First-principles data

Formula, Symmetry, Functional, Remark, Result
Ca3ScNi8, R3m, r²SCAN, -, elastic constant (C11) 177 GPa; elastic constant (C12) 82.1 GPa; elastic constant (C13) 77.0 GPa; elastic constant (C33) 183 GPa; elastic constant (C44) 40.0 GPa; elastic constant (C14) -8.6 GPa
monoclinic Rb₂WBr₆ (rubidium tungsten bromide), #12, r2SCAN+U+rVV10, -, elastic constant (C44) 4.6 GPa; elastic constant (C55) 4.4 GPa; elastic constant (C66) 9.7 GPa; elastic constant (C15) -4.9 GPa; elastic constant (C25) 4.9 GPa; elastic constant (C35) -0.1 GPa
monoclinic PaS₃ (protactinium sulfide), #11, r2SCAN+rVV10, -, elastic constant (C46) 17.7 GPa
orthorhombic K₃Na₂SnP₃ (potassium sodium tin phosphide), #64, r2SCAN+rVV10, -, elastic constant (C44) 12.9 GPa; elastic constant (C55) 9.6 GPa; elastic constant (C66) 22.7 GPa
monoclinic Sr₂Ni(PO₄)₂, #14, r2SCAN+U, -, elastic constant (C46) 8.0 GPa
orthorhombic HfZrSi₄ (hafnium zirconium silicide), #38, r²SCAN, -, elastic constant (C11) 299 GPa; elastic constant (C12) 91.2 GPa; elastic constant (C13) 70.8 GPa; elastic constant (C22) 254 GPa; elastic constant (C23) 78.4 GPa; elastic constant (C33) 190 GPa
monoclinic K₄W₂O₆S₂·3H₂O, #15, r²SCAN, -, elastic constant (C11) 40.6 GPa; elastic constant (C12) 15.9 GPa; elastic constant (C13) 16.2 GPa; elastic constant (C22) 39.8 GPa; elastic constant (C23) 19.3 GPa; elastic constant (C33) 29.5 GPa
monoclinic K₃AlO₃ (potassium aluminum oxide), #12, r²SCAN, -, elastic constant (C46) 8.4 GPa
orthorhombic Al₂SeO₆, #58, r²SCAN, -, elastic constant (C11) 221 GPa; elastic constant (C12) 72.5 GPa; elastic constant (C13) 120 GPa; elastic constant (C22) 445 GPa; elastic constant (C23) 115 GPa; elastic constant (C33) 404 GPa
hexagonal W₃MoSe₂S₆, #187, r2SCAN+rVV10, -, elastic constant (C11) 238 GPa; elastic constant (C12) 54.9 GPa; elastic constant (C13) 10.4 GPa; elastic constant (C33) 49.1 GPa; elastic constant (C44) 15.8 GPa
tetragonal Sc-Hf-Zn compound ScHfZn₂, #123, r²SCAN, -, elastic constant (C11) 128 GPa; elastic constant (C12) 81.0 GPa; elastic constant (C13) 89.6 GPa; elastic constant (C33) 130 GPa; elastic constant (C44) 81.3 GPa; elastic constant (C66) 81.1 GPa
orthorhombic Ba-In-Ga compound BaIn₂Ga, #38, r²SCAN, elastically unstable, elastic constant (C44) 20.0 GPa; elastic constant (C55) -31.3 GPa; elastic constant (C66) 14.1 GPa